DFT results

trigonal Y3As2Bi [P-3m1], (10-10) facet, 14.3 Å thick layer; HSE06 (remark: doubtful: this k-mesh is coarse for a metal); work function: 3.95 eV
orthorhombic ScAlGe [Cmcm], (0 1 0) facet, 4.9 Å thick layer; MVS (remark: doubtful); work function: 3.45 eV
monoclinic ordered InP0.5Sb0.5 [P21/m], (0 0 1) facet, 10.8 Å thick layer; HSE06 (remark: doubtful); work function: 4.09 eV
monoclinic Zr2MoN3 [C2/m], (1 0 0) facet, 17.1 Å thick layer; r²SCAN; work function: 3.65 eV
tetragonal CaPdMnGe2 [I-4m2], (1 0 0) facet, 8.3 Å thick layer; PBEsol; work function: 4.02 eV
orthorhombic FeNi5 [Cmmm], (0 1 0) facet, 10.4 Å thick layer; HSEsol (remark: doubtful: the run may have ended in a false, metastable or unconverged electronic or spin state); work function: 4.47 eV
Ta5W4Pt [P4/mmm], (110) surface, 9.1 Å film; r²SCAN; work function: 4.77 eV
orthorhombic Nb2WTiO8 [Cmmm], (0 1 0) facet, 10.3 Å thick layer; PBEsol; work function: 4.13 eV
cubic La6In2N [Fm-3m], (1 1 1) facet, 17.5 Å thick layer; r²SCAN; work function: 3.02 eV
CaLaSi2, (001)-oriented slab, around 13 Å in thickness, indices relative to the ordered structure's axes, outermost Si exchanged for Ga; HSE06; work function: 4.14 eV
SrMg6La5 [Immm], (100) surface, 8.3 Å film; HSE06; work function: 3.10 eV
TiNb2Si6 [C222], (001) surface, 19.7 Å film; HSE06; work function: 4.01 eV
tetragonal Ta2Mo3 [P4/mmm], (1 1 0) facet, 9.0 Å thick layer; r²SCAN+SOC; work function: 4.59 eV
hexagonal Ag3CuIn3 [P63/mmc], (10-11) facet, 7.6 Å thick layer; HSEsol; work function: 4.09 eV
ZrS2, vanadium replacing zirconium in a sheet, 25% V-doped; MS2; work function: 6.40 eV
monoclinic Ti5MoC6 [C2/m], (0 1 0) facet, 13.7 Å thick layer; PBEsol; work function: 3.64 eV